Simulation summary

r2SCAN run on InGaZnO4 in the amorphous state, O atom (neighbours Ga at 1.85 Å (which has 4 O), Ga at 1.95 Å (5 O), In at 2.11 Å (4 O); 2.51 Å from the defect) at an O vacancy (charge +1; the missing O was bonded to 3 In and 1 Ga; nearest metals In at 2.1 Å, In at 2.2 Å, In at 2.3 Å, Ga at 2.3 Å and Ga at 3.3 Å) (remark: not checked against measurements; a learned potential made the glass; it may ionize in a larger cell; this form is never the stable one in HSE06) finished: isotropic ¹⁷O hyperfine coupling = -63.3 MHz, principal ¹⁷O hyperfine value (smallest in size) = -57.1 MHz, principal ¹⁷O hyperfine value (middle in size) = -57.1 MHz, principal ¹⁷O hyperfine value (largest in size) = -75.7 MHz